Computed values

[r²SCAN] S segregated at the Σ3 (112)[11̄0] symmetric tilt grain boundary in fcc Ir, one solute atom per 0.72 nm² (remark: this method missed its lab check): E_seg,min (from a bulk Ir substitutional site, negative if bound) = -1.17 eV